PtAu3(11-20) surface (space group #166), 5.7-Å-thick slab / DFT (r2SCAN) / work function 4.99 eV
LaTaSi3, (11-20)-oriented film, thickness: approx. 9 Å, indexing: ordered cell, substitution: Sn for outermost Si / DFT (PBEsol) / calculated band gap 0.00 eV
MoW5Fe2S8 (space group #1) / MACE-MPA-0 (machine-learned potential) / bulk modulus 95 GPa
TiVS3 (space group #11) / DFT (r2SCAN) / volume 16.6 Å³ per atom